Simulation summary

With r2SCAN, we obtain for BaAcScZrO6 (No. 1) a net magnetization of 0.00 μ_B/atom.
Calculations on KSbSe2 (No. 15) with r²SCAN+rVV10 yield a net magnetization of 0.00 μ_B/atom.
With r²SCAN+rVV10, we obtain for BiNOF6 (No. 2) a net magnetization of 0.00 μ_B/atom.
With r2SCAN, we obtain for CsRbHg2Cd4Te7 (No. 35) a net magnetization of 0.00 μ_B/atom.
With r2SCAN, we obtain for the thallium copper sulfide TlCu3S2 (No. 12) a net magnetization of 0.00 μ_B/atom.
With r²SCAN+rVV10, we obtain for In4Te7Se3 (No. 6) a net magnetization of 0.00 μ_B/atom.
Calculations on the lanthanum copper tin telluride LaCuSnTe (No. 129) with PBEsol yield a net magnetization of 0.00 μ_B/atom.
Calculations on the Cu-Al compound Cu7Al (No. 225) with r2SCAN yield a net magnetization of 0.00 μ_B/atom.
Calculations on the Ra-Ir-Ag compound Ra6IrAg (No. 146) with r2SCAN yield a net magnetization of 0.00 μ_B/atom.
With r²SCAN+rVV10, we obtain for the Cu-Sn compound Cu3Sn (No. 221) a net magnetization of 0.00 μ_B/atom.
Calculations on BaLaMgAuO6 (R3) with r2SCAN yield a net magnetization of 0.00 μ_B/atom.
With r2SCAN, we obtain for the molybdenum carbide Mo3C2 (No. 167) a net magnetization of 0.00 μ_B/atom.
Calculations on the zirconium aluminum silicide Zr2Al5Si (No. 123) with r2SCAN yield a net magnetization of 0.00 μ_B/atom.
Calculations on the indium molybdenum oxide In2MoO6 (No. 60) with r2SCAN yield a net magnetization of 0.00 μ_B/atom.
With r2SCAN, we obtain for the barium thorium iridium silicide BaThIr2Si6 (No. 99) a net magnetization of 0.00 μ_B/atom.
With r²SCAN+D4, we obtain for Se5S (No. 5) a net magnetization of 0.00 μ_B/atom.
Calculations on Ba4Ir6O19 (I23) with r2SCAN yield a net magnetization of 0.00 μ_B/atom.
Calculations on the rhodium telluride RhTe3 (No. 204) with r2SCAN yield a net magnetization of 0.00 μ_B/atom.
Calculations on In3BrCl3 (R3c) with r²SCAN+rVV10 yield a net magnetization of 0.00 μ_B/atom.
Calculations on Cu2MgGeO4 (P2/m) with PBEsol yield a net magnetization of 0.00 μ_B/atom.
With r2SCAN, we obtain for the potassium gold bismuth bromide KAuBiBr (No. 164) a net magnetization of 0.00 μ_B/atom.
Calculations on the cesium lead oxide Cs2Pb2O3 (No. 199) with r2SCAN yield a net magnetization of 0.00 μ_B/atom.
With HSE06, we obtain for Li2Zn2InGaP4 (No. 115) a net magnetization of 0.00 μ_B/atom.
Calculations on ThB2C (No. 65) with r²SCAN+rVV10 yield a net magnetization of 0.00 μ_B/atom.